r2SCAN gives GaCrMg14 (space group P-6m2, hexagonal) a DOS near EF (about ±0.4 eV) of 0.341 states/eV per atom, a degree of spin polarisation around EF of -6.18 % and a maximum site-projected spin moment of 4.026 μB.
r²SCAN+SOC predicts that a Cd_Cu center in Al3CuNiPt (space group P3m1, trigonal) (site fraction 1/6) has a substitutional energy of 1.77 eV.
HSE06 gives the (100) surface of CsRb2MgBr5 (space group Immm) (7.9 Å film) a specific surface energy of 0.18 J m-2.
rVV10 predicts that a two-dimensional crystal of HfNAt (space group Pmmn, orthorhombic) (1-layer slab) has an electron affinity χ of 3.97 eV.
r2SCAN gives BaZnGe (space group P63/mmc) a DOS near EF (about ±0.2 eV) of 0.192 states/eV per atom.
r2SCAN gives the (010) surface of Ir5Cr (space group Cmmm, orthorhombic) (t_film = 5.7 Å) a computed electronic band gap of 0.00 eV.
HSE06 gives Ga substituting for Hf in rock-salt HfN (space group Fm-3m) (1 in 16) (remark: doubtful: it includes the strain energy of another functional's geometry) a substitutional energy of 4.56 eV.
HSE12s predicts that a neutral Sc-on-Ge antisite in Sc3Fe4Ge2Si2 (space group Immm) (33-atom cell) (remark: not the ground state) has a DOS near EF (about ±0.4 eV) of 0.373 states/eV per atom, a degree of spin polarisation around EF of -15.16 %, a total spin magnetic moment of the cell of 31.17 μB and a maximum site-projected spin moment of 3.132 μB.
r2SCAN gives the (001) surface of AgSr2 (space group Pnma, orthorhombic) (t_film = 11.1 Å) a workfunction of 2.54 eV.
GFN1-xTB (tight binding) gives a V_Sn^× center in SnSi5CGe5 (space group Pmm2, orthorhombic) (48 atoms per supercell) a DOS near EF (about ±0.4 eV) of 0.216 states/eV per atom.
PET-MAD-S 1.6 (machine-learned potential) predicts that Au2V3 (space group I4/mmm, tetragonal) has a lowest ω_opt(Γ) (< 0 if imaginary) of 81.12 1/cm.
HSE06 predicts that Co3CuAl3 (space group Cm) has a computed electronic band gap of 0.00 eV.